Calculated properties

Crystal, Symmetry, Theory, Result
Y2Ni3PtGa2, P3m1, r2SCAN, plasma frequency 4.71 eV; Fermi-surface rms average of vF 5.16 ×10⁵ m/s; ρ0 × λ 12.4 ×10⁻¹⁶ Ω m²; minimum plasma energy ħω_p 3.53 eV; maximum plasma frequency 5.20 eV; product of bulk resistivity and mean free path (ρ0λ) along the optimal axis 10.6 ×10⁻¹⁶ Ω m²
orthorhombic Rh5Ge2As, No. 55, r2SCAN, plasma frequency 2.25 eV; Fermi-surface rms average of vF 2.50 ×10⁵ m/s; ρ0 × λ 29.0 ×10⁻¹⁶ Ω m²; minimum plasma energy ħω_p 2.05 eV; maximum plasma frequency 2.52 eV; product of bulk resistivity and mean free path (ρ0λ) along the optimal axis 22.5 ×10⁻¹⁶ Ω m²
hexagonal Ti2Ge, No. 189, r2SCAN, plasma frequency 2.62 eV; Fermi-surface rms average of vF 2.83 ×10⁵ m/s; ρ0 × λ 21.1 ×10⁻¹⁶ Ω m²; minimum plasma energy ħω_p 1.57 eV; maximum plasma frequency 3.96 eV; product of bulk resistivity and mean free path (ρ0λ) along the optimal axis 9.22 ×10⁻¹⁶ Ω m²
monoclinic YZn11Ga, No. 12, r2SCAN, plasma frequency 5.81 eV; Fermi-surface rms average of vF 9.62 ×10⁵ m/s; ρ0 × λ 15.0 ×10⁻¹⁶ Ω m²; minimum plasma energy ħω_p 5.19 eV; maximum plasma frequency 6.85 eV; product of bulk resistivity and mean free path (ρ0λ) along the optimal axis 11.2 ×10⁻¹⁶ Ω m²
Fe6Rh3N, R-3m, r2SCAN, plasma frequency 2.13 eV; Fermi-surface rms average of vF 1.95 ×10⁵ m/s; ρ0 × λ 27.5 ×10⁻¹⁶ Ω m²; minimum plasma energy ħω_p 1.83 eV; maximum plasma frequency 2.27 eV; product of bulk resistivity and mean free path (ρ0λ) along the optimal axis 25.8 ×10⁻¹⁶ Ω m²
orthorhombic ZrPd6Cu5, No. 65, r2SCAN, plasma frequency 4.47 eV; Fermi-surface rms average of vF 5.62 ×10⁵ m/s; ρ0 × λ 15.0 ×10⁻¹⁶ Ω m²; minimum plasma energy ħω_p 3.95 eV; maximum plasma frequency 4.72 eV; product of bulk resistivity and mean free path (ρ0λ) along the optimal axis 13.4 ×10⁻¹⁶ Ω m²
orthorhombic Sr5Rh14B10, No. 69, r2SCAN, plasma frequency 2.44 eV; Fermi-surface rms average of vF 4.24 ×10⁵ m/s; ρ0 × λ 37.8 ×10⁻¹⁶ Ω m²; minimum plasma energy ħω_p 2.15 eV; maximum plasma frequency 2.80 eV; product of bulk resistivity and mean free path (ρ0λ) along the optimal axis 30.0 ×10⁻¹⁶ Ω m²
Ag6ThBr12, R-3, r2SCAN+rVV10, plasma frequency 0.63 eV; Fermi-surface rms average of vF 1.49 ×10⁵ m/s; ρ0 × λ 197 ×10⁻¹⁶ Ω m²; minimum plasma energy ħω_p 0.11 eV; maximum plasma frequency 0.77 eV; product of bulk resistivity and mean free path (ρ0λ) along the optimal axis 134 ×10⁻¹⁶ Ω m²
monoclinic Tl2ScPaSe4, No. 10, r2SCAN+rVV10, plasma frequency 1.07 eV; Fermi-surface rms average of vF 1.73 ×10⁵ m/s; ρ0 × λ 78.8 ×10⁻¹⁶ Ω m²; minimum plasma energy ħω_p 0.94 eV; maximum plasma frequency 1.16 eV; product of bulk resistivity and mean free path (ρ0λ) along the optimal axis 69.1 ×10⁻¹⁶ Ω m²
trigonal ScPt3Zn2, No. 164, r2SCAN, plasma frequency 5.38 eV; Fermi-surface rms average of vF 6.13 ×10⁵ m/s; ρ0 × λ 11.0 ×10⁻¹⁶ Ω m²; minimum plasma energy ħω_p 4.66 eV; maximum plasma frequency 5.70 eV; product of bulk resistivity and mean free path (ρ0λ) along the optimal axis 9.97 ×10⁻¹⁶ Ω m²
orthorhombic Li3Au3Zn2, No. 71, r2SCAN, plasma frequency 6.67 eV; Fermi-surface rms average of vF 10.4 ×10⁵ m/s; ρ0 × λ 12.4 ×10⁻¹⁶ Ω m²; minimum plasma energy ħω_p 6.14 eV; maximum plasma frequency 7.13 eV; product of bulk resistivity and mean free path (ρ0λ) along the optimal axis 11.3 ×10⁻¹⁶ Ω m²
tetragonal SrPdSn2Si, No. 107, r2SCAN, plasma frequency 4.37 eV; Fermi-surface rms average of vF 7.47 ×10⁵ m/s; ρ0 × λ 20.5 ×10⁻¹⁶ Ω m²; minimum plasma energy ħω_p 3.98 eV; maximum plasma frequency 4.55 eV; product of bulk resistivity and mean free path (ρ0λ) along the optimal axis 19.8 ×10⁻¹⁶ Ω m²
Zr3GaN, Cmcm, r2SCAN, plasma frequency 3.83 eV; Fermi-surface rms average of vF 4.37 ×10⁵ m/s; ρ0 × λ 15.4 ×10⁻¹⁶ Ω m²; minimum plasma energy ħω_p 2.17 eV; maximum plasma frequency 5.35 eV; product of bulk resistivity and mean free path (ρ0λ) along the optimal axis 8.42 ×10⁻¹⁶ Ω m²
monoclinic Pb6S5, No. 12, r2SCAN+rVV10, plasma frequency 0.95 eV; Fermi-surface rms average of vF 4.41 ×10⁵ m/s; ρ0 × λ 261 ×10⁻¹⁶ Ω m²; minimum plasma energy ħω_p 0.79 eV; maximum plasma frequency 1.10 eV; product of bulk resistivity and mean free path (ρ0λ) along the optimal axis 215 ×10⁻¹⁶ Ω m²
cubic YScIrCu, No. 216, r2SCAN, plasma frequency 4.96 eV; Fermi-surface rms average of vF 5.52 ×10⁵ m/s; ρ0 × λ 11.3 ×10⁻¹⁶ Ω m²
tetragonal LaNbSn, No. 129, r2SCAN, plasma frequency 3.05 eV; Fermi-surface rms average of vF 4.74 ×10⁵ m/s; ρ0 × λ 27.3 ×10⁻¹⁶ Ω m²; minimum plasma energy ħω_p 1.59 eV; maximum plasma frequency 3.56 eV; product of bulk resistivity and mean free path (ρ0λ) along the optimal axis 20.5 ×10⁻¹⁶ Ω m²